Hf$_3$V$_8$Mo (R3m) by DFT-r2SCAN => V/N 15.7 A^3/atom
Ba$_3$P$_2$ (I$\bar{4}$2d) by r2SCAN+rVV10 => V/N 35.0 A^3/atom
Y$_5$Pt$_4$ (Pnma) by DFT-r2SCAN => V/N 23.1 A^3/atom
CrFeNi (I4mm) by DFT-r2SCAN => V/N 11.9 A^3/atom
Zr$_{12}$Zn$_3$In (P4/mmm) by DFT-r2SCAN => V/N 20.9 A^3/atom
Sc$_2$Zn$_3$Si (Fmmm) by DFT-r2SCAN => V/N 16.8 A^3/atom
Ti$_4$CSb$_2$ (I4/mmm) by DFT-r2SCAN => V/N 17.6 A^3/atom
Rb4AmO4 (C2/m) by DFT-r2SCAN => V/N 21.7 A^3/atom
Sc$_6$Rh$_2$Pd (Fmmm) by DFT-r2SCAN => V/N 19.6 A^3/atom
Na3Y2TiTe6 (C2/m) by r2SCAN+rVV10 => V/N 29.8 A^3/atom
NH$_4$CsCl$_2$ (I4$_1$/amd) by DFT-r2SCAN => V/N 19.5 A^3/atom
CsCeSiSe$_4$ (P2$_1$2$_1$2$_1$) by r2SCAN+rVV10 => V/N 30.9 A^3/atom
YScFe10 (Pmmm) by DFT-r2SCAN => V/N 14.5 A^3/atom
Ta$_3$Mo$_4$Cr (P4/mmm) by DFT-r2SCAN => V/N 15.9 A^3/atom
Mn₂Rh₅ZnB₂ (P4/mbm) by DFT-r2SCAN => V/N 12.4 A^3/atom
WCoP$_8$ (P$\bar{3}$1c) by DFT-r2SCAN => V/N 14.5 A^3/atom